DFT results

formula & case & theory & remark & result \\
\hline
w-Al$_{0.75}$Sc$_{0.25}$N:(Ca,O) with Ca substituting 4.17% of cations and O substituting 4.17% of anions & unstressed single-domain crystal, disorder represented by a single Al$_{34}$Sc$_{12}$Ca$_{2}$N$_{46}$O$_{2}$ quasirandom cell & r²SCAN+rVV10 & not checked against measurements & piezoelectric constant e33 2.23 C/m²; piezoelectric constant e31 -0.72 C/m²; piezoelectric constant e15 -0.30 C/m²; piezoelectric constant e31,f of a clamped film -1.91 C/m² \\
ZrO$_{2}$:La (Pca2₁, La on 12.5% of cation sites, 3.12% of O sites vacant for charge balance), dopants filling adjacent (010) cation planes in turn & σ = 0, Zr$_{28}$La$_{4}$O$_{62}$ simulation cell, monodomain, direction 1 = longest axis, direction 3 = +P defined from the fluorite structure & PBEsol & not checked against measurements; linear only in small strains; functionals disagree widely & piezoelectric constant e33 -1.10 C/m² \\
wurtzite Al$_{0.67}$Sc$_{0.33}$N doped with 8.33% B on the cation sites & (0001) monodomain film, in-plane biaxial strain +2%, a single quasi-random Al$_{28}$Sc$_{16}$B$_{4}$N$_{48}$ configuration & PBEsol & not checked against measurements & piezoelectric constant e33 3.36 C/m²; piezoelectric constant e31 -0.77 C/m²; piezoelectric constant e15 -0.13 C/m²; piezoelectric constant e31,f of a clamped film -3.77 C/m² \\
polar o-ZrO$_{2}$ with 6.25% of the cations replaced by Si & ε$_{biax}$ = -2%, (001) film, one Zr$_{30}$Si$_{2}$O$_{64}$ SQS, monodomain, axes: 1 long, 3 along P (P = 0 in fluorite) & LDA & not checked against measurements; functionals disagree widely & piezoelectric constant e33 -1.96 C/m² \\
wurtzite Al0.75Sc0.25N with La on 16.7% of the cation sites & (0001) film at -2% biaxial strain, one quasi-random Al28Sc12La8N48 cell, single domain & LDA & not checked against measurements & piezoelectric constant e33 1.62 C/m²; piezoelectric constant e31 -0.92 C/m²; piezoelectric constant e15 -0.83 C/m²; piezoelectric constant e31,f of a clamped film -1.74 C/m² \\
AlN (wurtzite), Si content 6.25% of cation sites, compensating cation vacancies 2.08% of cation sites & (0001) monodomain film, in-plane biaxial strain +1%, a single quasi-random Al$_{44}$Si$_{3}$N$_{48}$ configuration & PBEsol & not checked against measurements & piezoelectric constant e33 1.80 C/m²; piezoelectric constant e31 -0.57 C/m²; piezoelectric constant e15 -0.28 C/m²; piezoelectric constant e31,f of a clamped film -1.15 C/m² \\
wurtzite Al$_{0.67}$Sc$_{0.33}$N doped with 16.7% La on the cation sites & (0001) monodomain film, in-plane biaxial strain 0%, a single quasi-random Al$_{24}$Sc$_{16}$La$_{8}$N$_{48}$ configuration & PBEsol & not checked against measurements & piezoelectric constant e33 2.26 C/m²; piezoelectric constant e31 -0.72 C/m²; piezoelectric constant e15 -0.51 C/m²; piezoelectric constant e31,f of a clamped film -2.15 C/m² \\
polar orthorhombic (Pca21) Hf0.5Zr0.5O2 with Ca on 3.12% of the cation sites and compensating vacancies on 1.56% of the O sites & stress-free, one quasi-random Zr16Hf15CaO63 cell, single domain, axis 1 the long one and 3 along the polarization as counted from fluorite & LDA & not checked against measurements & piezoelectric constant e33 -1.48 C/m²; piezoelectric constant e31 -0.88 C/m²; piezoelectric constant e32 -1.51 C/m²; piezoelectric constant e15 -0.11 C/m²; piezoelectric constant e24 0.72 C/m² \\
wurtzite GaN doped with 33.3% Y on the cation sites & unstressed single-domain crystal, disorder represented by a single Ga$_{32}$Y$_{16}$N$_{48}$ quasirandom cell & LDA & not checked against measurements & piezoelectric constant e33 1.99 C/m²; piezoelectric constant e31 -0.73 C/m²; piezoelectric constant e15 -0.39 C/m²; piezoelectric constant e31,f of a clamped film -1.86 C/m² \\
wurtzite Al0.75Sc0.25N with Hf on 2.08% of the cation sites and C on 2.08% of the anion sites & stress-free, one quasi-random Al35Sc12HfCN47 cell, single domain & HSE06 & not checked against measurements & piezoelectric constant e33 2.44 C/m²; piezoelectric constant e31 -0.73 C/m²; piezoelectric constant e15 -0.25 C/m²; piezoelectric constant e31,f of a clamped film -2.10 C/m² \\
polar orthorhombic (Pca21) ZrO2 with N on 3.12% of the anion sites and H on 3.12% of the anion sites & stress-free, Zr32O60N2H2 cell, single domain, axis 1 the long one and 3 along the polarization as counted from fluorite & PBEsol & not checked against measurements & piezoelectric constant e33 -1.18 C/m²; piezoelectric constant e31 -1.34 C/m²; piezoelectric constant e32 -1.64 C/m²; piezoelectric constant e15 -0.21 C/m²; piezoelectric constant e24 0.70 C/m² \\
magnesium- and zirconium-codoped wurtzite GaN, with 16.7% and 16.7% of cation sites occupied, respectively & unstressed single-domain crystal, disorder represented by a single Ga$_{32}$Mg$_{8}$Zr$_{8}$N$_{48}$ quasirandom cell & r²SCAN+rVV10 & not checked against measurements & piezoelectric constant e33 1.83 C/m²; piezoelectric constant e31 -0.52 C/m²; piezoelectric constant e15 -0.29 C/m²; piezoelectric constant e31,f of a clamped film -1.36 C/m² \\
lithium- and silicon-codoped wurtzite GaN, with 2.08% and 4.17% of cation sites occupied, respectively & unstressed single-domain crystal, disorder represented by a single Ga$_{45}$Si$_{2}$LiN$_{48}$ quasirandom cell & LDA & not checked against measurements & piezoelectric constant e33 0.83 C/m²; piezoelectric constant e31 -0.46 C/m²; piezoelectric constant e15 -0.32 C/m²; piezoelectric constant e31,f of a clamped film -0.67 C/m² \\
wurtzite AlN with Sc on 41.7% of the cation sites & stress-free, one quasi-random Al28Sc20N48 cell, single domain & HSE06 & functionals disagree widely & piezoelectric constant e33 2.86 C/m² \\
wurtzite AlN doped with 33.3% La on the cation sites & (0001) monodomain film, in-plane biaxial strain +3%, a single quasi-random Al$_{32}$La$_{16}$N$_{48}$ configuration & PBEsol & not checked against measurements & piezoelectric constant e33 1.59 C/m²; piezoelectric constant e31 -0.70 C/m²; piezoelectric constant e15 -0.58 C/m²; piezoelectric constant e31,f of a clamped film -1.43 C/m² \\
wurtzite Al$_{0.67}$Sc$_{0.33}$N doped with 8.33% La on the cation sites & (0001) monodomain film, in-plane biaxial strain +3%, a single quasi-random Al$_{28}$Sc$_{16}$La$_{4}$N$_{48}$ configuration & PBEsol & not checked against measurements & piezoelectric constant e33 3.41 C/m²; piezoelectric constant e31 -0.72 C/m²; piezoelectric constant e15 -0.24 C/m²; piezoelectric constant e31,f of a clamped film -3.57 C/m² \\